{"compound": "ordered Ga0.6In0.4Bi", "space_group": "I-4m2", "system": "ε_biax = +2.4% in the (100) plane, all other strains zero", "method": "PET-OMat-S (machine-learned potential)", "elastic strain energy [meV per atom]": 9.308, "average of the two in-plane principal stresses (tension taken as positive) [GPa]": 1.642}
{"compound": "WMo2Al", "space_group": "P42/mmc", "method": "DFT-LDA", "electronic density of states near the Fermi level (within about 0.2 eV) [states/eV per atom]": 0.448}